Computed values

PW6B95-D3(BJ)//ωB97X-D3(BJ) predicts that the gas-phase protolysis Ru(Me-amd)2(CO)2 + CH3CH(CH3)OH → Ru(CH3CH(CH3)O)(Me-amd)(CO)2 + HMe-amd (HMe-amd: N,N'-dimethylacetamidine, Me-amd: N,N'-dimethylacetamidinate) (remark: the same calculation in ωB97M-V missed its lab check on activation energies; the saddle lies below the separated products) has an enthalpy of activation at 298 K (singlet pathway, from separated reactants) of 30.5 kJ mol⁻¹.

optB86b-vdW on r²SCAN geometries predicts that Pt migration by the vacancy mechanism in TiSi2 (Cmcm) (on Si's site, paired with a vacancy of Si, axes a < c < b) (remark: not checked against measurements) has an Eb(solute–vacancy), with Eb > 0 for attraction of -0.18 eV.

HSE06 hybrid DFT predicts that Bi_Te in zinc telluride (F-43m) (remark: not checked against measurements) has a most positive stable charge of 1 e and a lower limit of the stable charge states of -1 e.

r2SCAN meta-GGA predicts that a Si dangling bond back-bonded to two O atoms and one Si atom near the SiO2/Si0.75Ge0.25(110) interface (Si0.75Ge0.25 strained to Si) (1.4 Å into the amorphous SiO2 from interface 1, total charge 0, reaction: Si-F + H2O → Si-OH + HF) (remark: one path at one site in one model; an end point may not be fully relaxed; the reactants have a lower arrangement; not checked against measurements) has a reaction energy, ΔE of -0.41 eV.

r²SCAN ΔSCF on r²SCAN+rVV10 geometries gives an F atom (bonded to C, and to Al of the surface) of intact adsorbed octafluorocyclobutane on bare, unpassivated (10-10) AlN (coverage 1.08 per nm²) (remark: not checked against measurements; less sure, as electrons probably drifted into a level that the hole pulls down) a F 1s binding energy shift relative to F bonded to C in gas-phase C4F8 of -0.32 eV and a F 1s core-level shift minus its initial-state part, relative to F bonded to C in gas-phase C4F8 of -1.80 eV.

HSE06 ΔSCF on r²SCAN+rVV10 geometries gives an O atom (in C5H7O2; bonded to C, and to Zr of the surface; accepting an H bond from O) of reacted acetylacetone (enol) (split into C5H7O2 (on Zr) and H (on O)) on bare, unpassivated (001) surface of the monoclinic polymorph of ZrO2 (coverage 0.93 per nm²) (remark: not checked against measurements; the surface is metastable, as it has a lower form; other products may be lower) an O 1s binding energy shift relative to O bonded to C in gas-phase acetylacetone of 0.57 eV.

r²SCAN molecular dynamics predicts that the recoil ejection of HfCl from the surface of initially bare monoclinic HfO2(-111), then modified (added HCl: 3.1 per nm²) (kick along the outward normal to the group HfCl as a whole, which has 5 Hf-O bonds to the surface and whose Hf lies 2.47 Å below the highest atom, 1.31 nm² cell at 0 K, one trajectory after a recoil of 25.35 eV, the departing fragment being the kicked atoms with any ligands that hung on them, less any that have broken away) has a drag-back force on the escaping fragment at 11.8 fs of 4.90 eV/Å, a drag-back force on the escaping fragment at 22.3 fs of 6.37 eV/Å, a drag-back force on the escaping fragment at 34.3 fs of 7.14 eV/Å, a drag-back force on the escaping fragment at 47.8 fs of 7.39 eV/Å, a drag-back force on the escaping fragment at 62.8 fs of 6.65 eV/Å and a drag-back force on the escaping fragment at 80.8 fs of 2.11 eV/Å.

optB88-vdW//rev-vdW-DF2 gives the surface reaction Si2H6(ads) → 2 SiH3(ads) on Ru(0001) with 2.5 preadsorbed acetylacetonate ligands per nm² (1.59 nm² cell, acac: acetylacetonate) (remark: the same calculation in rev-vdW-DF2 missed its lab check on clean surfaces' barriers) a reverse activation energy relative to the separately adsorbed products of 0.77 eV.

BEEF-vdW on rev-vdW-DF2 geometries gives an ordered monolayer of the sulfonic acid C8H18O3S (R-SO3H → RSO3* + H*, R = octyl, H* on a surface anion) on Al2O3(1-102) (α phase, clean surface) (4.11 molecules per nm², 1 per cell) (remark: this kind of calculation missed its lab check; such changes were mostly too negative) a ΔΦ (vacuum level shift, no band bending) of -0.95 eV.

LAK on r²SCAN geometries gives an O atom (bonded to 3 In; 3.04 Å from the defect) at an O vacancy (charge +2; the missing O was bonded to 3 In and 1 Zn; nearest metals In at 2.3 Å, Zn at 2.4 Å, In at 2.7 Å, In at 2.8 Å and In at 3.0 Å) in amorphous oxide of In and Zn in the atomic ratio 2:1 (remark: such values missed their lab check; a learned potential made the glass; includes a lasting rearrangement of the glass) an oxygen-17 quadrupolar coupling C_Q of 5.57 MHz.

RPBE ΔSCF on r²SCAN+rVV10 geometries predicts that a surface Co atom (bonded to 9 Co, and to Cl of the adsorbate; level with the adsorbate-free surface's top heavy atom; one of 3 alike) beside the adsorbed product of the step SiCl4 → SiCl3* + Cl* on bare Co(0001) (coverage 1.19 per nm²) (remark: its lab check passed, but had no case like this; the product may have lower forms; about the mean of a spin-split line) has a Co 2p3/2 binding energy shift relative to the substrate peak of -0.23 eV.

transition-state theory on rev-vdW-DF2//r²SCAN+rVV10 gives the reaction O-H* + GeCl4 + NH3 → O-GeCl3* + NH3·HCl (first ligand exchange) on α-cristobalite SiO2(101) surface with 4.9 single silanol groups/nm² (1.63 nm² cell) (remark: r2SCAN+rVV10 missed its lab check on barriers; the products lie above the transition state) a log10 of the first-order rate constant in s⁻¹ for barrier crossing from the adsorbed state at 100 °C of 8.5, a log10 of the first-order rate constant in s⁻¹ for barrier crossing from the adsorbed state at 200 °C of 9.0, a log10 of the first-order rate constant in s⁻¹ for barrier crossing from the adsorbed state at 300 °C of 9.3 and a log10 of the first-order rate constant in s⁻¹ for barrier crossing from the adsorbed state at 400 °C of 9.5.

HISS gives an O vacancy with added H and Cl near the interface of Si4O5N2 on Si(001) (0.3 Å into the amorphous Si4O5N2 from interface 1) (remark: one site in one model; its depth differs with its charge; not checked against measurements) a passivation ΔE referenced to molecular H2 and Cl2, midgap Fermi level of Si, negative if exothermic of -1.88 eV and a passivation reaction energy (negative if exothermic) from HCl (Fermi level at mid-gap of Si) of -0.86 eV.

r2SCAN meta-GGA predicts that a Ga atom (bonded to 5 O; 3.90 Å from the defect) at an O vacancy (charge 0; the missing O was bonded to 1 In, 2 Ga and 1 Zn; nearest metals Ga at 1.5 Å, Zn at 1.8 Å, In at 2.3 Å, Ga at 2.8 Å and Zn at 3.1 Å) in a-In–Ga–Zn–O with cation ratio In:Ga:Zn = 1:4:1 (remark: such values missed their lab check; a learned potential made the glass) has a C_Q (e²qQ/h) of ⁷¹Ga of -21.2 MHz and a ηQ of 0.69.

r²SCAN ΔSCF predicts that F on O's site next to a vacancy of Ge in alpha-quartz GeO2 (P3121) (charge -3, atom: Ge with 1 F at 1.72 Å and 3 O at 1.74 to 1.75 Å, 1.7 Å from the defect) (remark: such values missed their lab check; an unsure alignment) has a Ge 2p core-level shift (CLS) referenced to the ideal bulk crystal of -0.87 eV and an initial-state term of ΔEB(Ge 2p) (defective minus perfect crystal) of -1.04 eV.

r²SCAN ΔSCF on r²SCAN+rVV10 geometries gives a C atom (bonded to 3 H and S) of intact adsorbed MeSH on clean anatase TiO2(101) surface (coverage 0.86 per nm²) (remark: not checked against measurements) a core-level C 1s binding-energy shift (relative to C bonded to 3 H and S in gaseous MeSH) of -0.51 eV, an initial-state part of the C 1s shift (relative to C bonded to 3 H and S in gaseous MeSH) of 0.87 eV and a final-state (screening) part of the C 1s shift (relative to C bonded to 3 H and S in gaseous MeSH) of -1.38 eV.

rev-vdW-DF2 gives PF3(ads) → PF2(ads) + F(ads) on the Rh(100) surface (remark: this method missed its lab check) a forward barrier Ea,fwd, referenced to the adsorbed reactant of 0.91 eV and an ETS − E(gas-phase reactant) of -0.93 eV.

HSE06 hybrid DFT predicts that an N dangling bond (two Si back-bonds) carrying added F in the interface region of Si3N4 on polar GaN (2.5 Å into the amorphous Si3N4 from interface 2, the N face, (000-1), of GaN against Si3N4) (remark: one site in one model; the passivant doesn't stay bonded at the defect; the defect moves or rebonds away from this site) has a spin-only total magnetic moment of the supercell, charge state +1 of 1 μ_B, a F–Si bond length, the shortest bond of the F atom, in charge state +1 of 1.591 Å, a Q(F) from IAO analysis, charge state +1 of -0.52 e and a max. Hirshfeld spin per atom (N, q = +1) of 0.52 μ_B.

LC-ωPBE-D3(BJ)/SMD//B3LYP-D4 gives the aqueous cleavage of the Si-O bond of Si(OH)2-O in the ring Si(OH)2O(SiH2O)4 (a cluster model of SiO2) by H2F3⁻ (3 further explicit waters, etchant at 1 mol/L, associative path) (remark: this method missed its lab check) a Gibbs energy change ΔG for forming the prereaction complex from the separated reactants at 25 °C of 11.2 kJ mol⁻¹, a first transition-state free energy with respect to infinitely separated reactants (silicon–fluorine bond formation and hydrogen transfer, 25 °C) of 46.0 kJ mol⁻¹, a G_rel of the intermediate (adduct, 25 °C, separated reactants as reference) of 30.5 kJ mol⁻¹, a Gibbs free energy ΔG at 25 °C of the second transition state, involving cleavage of the Si–O bond and 2 hydrogen transfers, referenced to infinitely separated reactants of 41.7 kJ mol⁻¹ and a ΔGPC relative to isolated reactants (T = 25 °C) of 7.2 kJ mol⁻¹.

optB86b-vdW on r²SCAN geometries gives Ir diffusing by the vacancy mechanism in titanium monosilicide (Pnma) (on Si's site, paired with a vacancy of Si, axes b < c < a) (remark: the same calculation in r2SCAN missed its lab check; an upper bound) a Q at fixed vacancy concentration of 2.37 eV.

LC-ωPBE-D3(BJ)/SMD//B3LYP-D4 gives the reaction of the OH⁻ anion with GeH2F–SiH3 (model compound for SiGe) that cleaves the Ge–Si linkage in water (3 further explicit waters, etchant at 1 mol/L, associative path) (remark: this method missed its lab check; no saddle was found, so a constrained structure stands in for it; in ωB97M-V/SMD it lies below a neighboring minimum, so is no barrier from that side) a Gibbs free energy of the first transition state (Ge-O bond formation) relative to the separated reactants at 25 °C of 30.5 kJ mol⁻¹.

PBEsol on HSE06 geometries predicts that an As dangling bond (backed by two Ga) (charge +1; 0.8 Å into the GaAs from the interface; nearest its centre are As at 0.0 Å, Ga at 2.5 Å and As at 2.5 Å) in a stack of Al2O3 on As-terminated GaAs(001) (remark: atoms' shifts narrowly missed their lab check; one small model of the interface) has a defect-induced O 1s XPS binding energy shift in the initial-state approximation for the one atom of the lower-valued of 2 types located 3.4 Å from the center of the defect of 0.23 eV, a defect-induced O 1s core-level binding energy shift (initial-state approximation, single atom at 3.4 Å from the defect centre, higher-valued of 2 groups there) of 0.33 eV, a defect-induced initial-state Al 2p core-level shift for one atom 3.7 Å from the defect center of 0.41 eV, a defect-induced initial-state As 3d core-level shift for one atom 3.8 Å from the defect center of 0.19 eV, a defect-induced initial-state As 3d core-level shift for one atom 3.9 Å from the defect center of 0.23 eV and a defect-induced initial-state Ga 2p core-level shift for one atom 4.0 Å from the defect center of 0.37 eV.

LC-ωPBE-D3(BJ)/SMD//B3LYP-D4 gives the reaction SiF3-Si(OH)3 + H2O (Si-Si cleavage, aqueous, Si cluster model) (3 further explicit waters, in pure water, associative path) (remark: this method missed its lab check; the change with temperature is unreliable) a log10 of the per-bond transition state theory rate in s⁻¹ at 80 °C in pure H2O of -4.7 and a log10 of the per-bond transition state theory rate in s⁻¹ at 160 °C in pure H2O of -3.1.

r²SCAN-D4//ωB97X-D3(BJ) gives the protonolysis reaction SiH2I2(g) + (CH3)2NNH2(g) → SiHI2NHN(CH3)2(g) + H2(g) a ΔH_rxn at 298 K of -65.1 kJ mol⁻¹.